Simulation summary

## trigonal vanadium nitride V$_2$N (space group P-31m), vacancy-mediated Os diffusion, on V's site, paired with a vacancy of V
r2SCAN results
remark: this method missed its lab check
diffusion activation energy at constant vacancy concentration: 2.40 eV

## gas-phase ion-pair formation e⁻ + NbF5(NMe3) → NbF4(NMe3)⁺ + F⁻ + e⁻
r2SCAN-D4//ωB97X-D3(BJ) results
remark: not checked against measurements
0 K thermochemical limit for the reaction: 8.92 eV

## TaCl$_5$ bound to hydroxylated monoclinic HfO$_2$(001), areal density of bridging OH 7.6/nm², coverage 0.95 per nm², intact
rev-vdW-DF2//r2SCAN+rVV10 results
remark: not checked against measurements
energy of adsorption, negative when adsorption is favorable: -1.84 eV

## the product complex of the gas-phase ligand exchange IrH3F3 + AlH3 → IrH4F2 + AlH2F, quartet
ωB97M-V//ωB97X-D3(BJ) results
remark: not checked against measurements; a species has a lower, rearranged form; strong spin-orbit coupling is left out; a species is a high-lying quartet, not what would really form
H − H(separated reactants) at 298 K: -457.1 kJ/mol

## hydroxylated α-cristobalite SiO$_2$(101) (single silanols, 4.9 OH/nm²), reaction Ta-O-H* + SiH(NMe2)3 → Ta-O-SiH(NMe2)2* + HNMe2 (next cycle's ligand exchange; following O-H* + TaCl5 → O-TaCl4* + HCl and then O-TaCl4* + H2O → O-TaCl3(OH)* + HCl and then O-TaCl3(OH)* + H2O → O-TaCl2(OH)2* + HCl and then O-TaCl2(OH)2* + H2O → O-TaCl(OH)3* + HCl and then O-TaCl(OH)3* + H2O → O-Ta(OH)4* + HCl; the grafted Ta is bonded to one O and one OH of the surface), 1.63 nm² cell
HSE06-D3(BJ)//r2SCAN+rVV10 with a ωB97M-V cluster correction results
remark: r2SCAN+rVV10 missed its lab check on barriers; a barrierless path may exist; a higher saddle may lie on the way; the saddle covers only a later part of the step
E$_{act}$ (adsorbed reactants → TS): 0.36 eV
ΔE‡ relative to separated reactants: -0.94 eV
overall energy barrier including desorption (largest rise from any state to a subsequent one): 0.43 eV

## hexagonal Re (space group P6$_3$/mmc), freestanding 1.12 nm thick membrane with (0001) surface orientation, made, 5 atomic layers, 300 K, current along [11-20]
PBEsol + non-self-consistent spin-orbit coupling on rescaled r2SCAN geometries results
remark: not checked against measurements
ballistic-limit G/W (chemical potential shift Δμ = -0.2 eV): 16.2 G₀/nm
ballistic-limit G/W (chemical potential shift Δμ = -0.1 eV): 16.9 G₀/nm
ballistic-limit G/W (chemical potential shift Δμ = +0.1 eV): 17.1 G₀/nm
ballistic-limit G/W (chemical potential shift Δμ = +0.2 eV): 16.7 G₀/nm

## tetragonal titanium nitride Ti$_2$N (space group P4$_2$/mnm), vacancy-mediated Sb diffusion, on Ti's site, paired with a vacancy of Ti
PBEsol on r2SCAN geometries results
remark: the same calculation in r2SCAN missed its lab check; may not be converged with the cell's size
diffusion activation energy at constant vacancy concentration: 0.39 eV

## the transition state of the gas-phase ligand exchange Ru(CH2CHCH2)2(cod) + SiH2Cl2 → Ru(CH2CHCH2)(cod)Cl + SiH2ClCH2CHCH2, singlet path; cod: 1,5-cyclooctadiene
ωB97X-D3(BJ) results
forming Si–C bond length: 2.22 Å
MBO(Si···C) for the bond being formed: 0.58

## wurtzite ZnO (space group P63mc), Ag on Zn's site next to In on Zn's site, charge 0, atom: O with 2 Zn at 1.94 Å, 1 In at 2.03 Å and 1 Ag at 2.37 Å, 2.0 Å from the defect
r2SCAN results
net Bader charge on O in the ground state: -1.24 e
defect-induced change in the Bader charge on oxygen: 0.03 e

## gas-phase oxidative addition of CH$_3$CH$_2$I to IrH(CO)$_3$ to form IrH(C$_2$H$_5$)I(CO)$_3$
ωB97X-D3(BJ) results
molar activation entropy from infinitely separated reactants along the singlet reaction path at 1 bar and 298 K: -175.0 J/(mol K)
zero-point vibrational energy contribution to the enthalpy of activation from separated reactants along the singlet path: 1.5 kJ/mol

## FeF3(01-12) at its fivefold site, reaction Fe* + 3 F* + Sn(acac)2(g) → Fe vacancy + FeF2(acac)(g) + SnF(acac)(g) at a top Fe atom (originally bonded to 5 F), 1.33 nm² cell
RPBE//r2SCAN+rVV10 results
remark: r2SCAN+rVV10 missed its lab check on which materials etch
ΔE$_{rxn}$ per atom removed (overall reaction): 1.28 eV

## Hf (space group P63/mmc), in tension along [2-1-10], other stresses relaxed
r2SCAN results
strain perpendicular to both the pulling direction and [0001] at 8.1% axial extension: -3.1 %
strain perpendicular to both the pulling direction and [0001] at 8.8% axial extension: -3.4 %
strain perpendicular to both the pulling direction and [0001] at 10% axial extension: -4.0 %

## rhombohedral perovskite LaAlO$_3$, defect pair of H in an interstitial position and Al-site Si, in its lowest form at each charge
r2SCAN results
remark: rough, as the host's stress is far from linear; not checked against measurements
V$_{rel}$ (q = 0): 3.4 Å3
biaxial strain coefficient of the formation energy, (001) plane, tensile strain positive, charge state q = 0: -105 meV/%
dE_f/dε for uniaxial stress ∥ [100] (ε > 0 in tension, q = 0, min. over orientations): -216 meV/%
strain sensitivity of the defect formation energy under [100] uniaxial tensile stress, signed maximum over orientations (q = 0): 99 meV/%

## β-Si$_3$N$_4$(0001) covered with NH$_2$ (6.0 nm⁻²) and NH (6.0 nm⁻²), band of the Si-N stretch of NH bonded to Hf and Si (one mode per cell) at the reacting site before the step N-Hf(NH2)(NEtMe)2* + NH3 → N-Hf(NH2)2(NEtMe)* + HNEtMe (earlier: Hf(NEtMe)4 binds at N-H and loses NEtMe as HNEtMe, then NH3 replaces the grafted group's NEtMe with NH2, releasing HNEtMe), 1.5 nm² cell
rev-vdW-DF2 results
remark: not checked against measurements
I$_{IR}$ per cell (E ⊥ surface): 1.5 km/mol

## clean Mo(110), band of the rock of CH3 bonded to Al and Mo (the higher in wavenumber of 2 such; one mode per cell) at the reacting site after the step AlMe3 → AlMe2* + Me*, 1.1 nm² cell
r2SCAN+rVV10 results
remark: not checked against measurements; the product may have lower forms
I$_{IR}$ per cell (E ⊥ surface): 0.6 km/mol

## Ta substituting for Al at the Σ3 (112)[1-10] symmetric tilt grain boundary in CsCl-type IrAl, one solute atom per 0.88 nm²
PBEsol results
remark: not checked against measurements
free-surface minus interface segregation energy per solute atom (Rice-Wang, negative = embrittling), with the most stable site on either fracture surface: -0.70 eV

## a-In–Ga–Zn–O with cation ratio In:Ga:Zn = 10:1:1, Zn atom (bonded to 4 O; 3.68 Å from the defect) at an O vacancy holding two H (charge 0; as two H on metals; the missing O was bonded to 2 Ga and 1 Zn; nearest metals Ga at 1.6 Å, Ga at 2.1 Å, Zn at 2.1 Å, Ga at 3.2 Å and In at 3.5 Å)
r2SCAN results
remark: such values missed their lab check; a learned potential made the glass; includes a lasting rearrangement of the glass
⁶⁷Zn quadrupole coupling C_Q (eQV_zz/h): 22.7 MHz
asymmetry parameter η of the electric field gradient tensor: 0.26

## amorphous InGaO_x (In/Ga = 1/5), Ga atom (with a share of the trapped electrons; neighbours O at 1.87, 1.91 and 1.96 Å; nearest metal Ga at 2.66 Å; 1.73 Å from the defect) at an O vacancy (charge 0; the missing O was bonded to 1 In and 2 Ga; nearest metals Ga at 1.5 Å, Ga at 1.7 Å, In at 2.2 Å, Ga at 3.5 Å and Ga at 3.6 Å)
r2SCAN results
remark: such values missed their lab check; a learned potential made the glass
⁷¹Ga quadrupolar coupling constant C_Q: 20.0 MHz
asymmetry parameter η of the electric field gradient tensor: 0.42

## bare GaN(10-10), etch step CF3I(g) → CF3 (on 1 Ga) + I (on 1 Ga), where the CF3 is held only through its F, with no bond from its C to the surface (CF3I breaking its C-I bond), 0.99 nm² cell
rev-vdW-DF2//r2SCAN+rVV10 results
remark: not checked against measurements
adsorption energy ΔE$_{ads}$ of the unreacted species (more negative = more strongly bound): -0.94 eV

## tetragonal niobium nitride Nb$_4$N$_3$ (space group I4/mmm), Nb-site Ga, the lowest of the inequivalent sites, rich limits set by the pure elements or spontaneous vacancies, ignoring other compounds
PBEsol on r2SCAN geometries results
remark: not checked against measurements
Ga impurity formation energy in the Nb-rich limit, referenced to bulk Ga: 2.73 eV
Ga impurity formation energy in the N-rich limit, referenced to bulk Ga: 0.70 eV

## AlN(0001) with its top Al layer fully capped by OH and H$_2$O in a 3:1 ratio, intact adsorbed BCl3, coverage 1.00 per nm²
r2SCAN on r2SCAN+rVV10 geometries results
remark: the slab has an unscreened polarization field; the surface is metastable, as it has a lower form; a bond of the surface opens
change in vacuum level on adsorption (after minus before): 0.95 eV

## monoclinic ZrO$_2$ (space group P2$_1$/c), defect pair of Zr-site Mg and O-site C, in its lowest form at each charge
DD-r2SCAN results
remark: the supercell may bias an open shell's anisotropy; not checked against measurements
lowest principal elastic dipole moment at charge 0 (positive sign: defect expands the lattice): -5.4 eV
median of the three elastic dipole tensor eigenvalues for the defect with charge 0 (positive when the crystal tends to expand): 0.9 eV
P$_1$ in the 0 charge state (elastic dipole principal values ordered P$_1$ ≥ P$_2$ ≥ P$_3$, positive for dilatation of the crystal): 7.4 eV

## cubic BAs, B-site Mn, net spin 4 μB at charge 0 and 5 μB at charge -1
DD-r2SCAN results
remark: such values missed their lab check
luminescence band width at 0 K for capture of an electron by the defect with charge 0: 0.11 eV
spectral width of the emission at T = 0 K (h⁺ capture, initial q = -1): 0.10 eV

## an N vacancy near the interface of HfO2 on GaN(0001), 4.1 Å into the GaN from interface 1, the Ga face, (0001), of GaN against HfO2, at a site bonded to 4 Ga
TASK results
remark: one site in one model; one charge is only metastable; the same calculation in HSE06 missed its lab check
E$_t$ − E$_v$ (+2/+1), GaN: -0.07 eV